Computed values

Formula & Symmetry & Method & 3d orbital population per Cu atom (occupied states) & Mean energy of the filled copper 3d states measured from the Fermi level [eV] & 5s orbital population per Te atom (occupied states) & Mean energy of the filled tellurium 5s states measured from the Fermi level [eV] & 5p orbital population per Te atom (occupied states) & Mean energy of the filled tellurium 5p states measured from the Fermi level [eV] \\
\hline
copper ditelluride & #58 & r2SCAN+rVV10 & 9.7 & -3.02 & 1.9 & -11.70 & 4.3 & -3.45 \\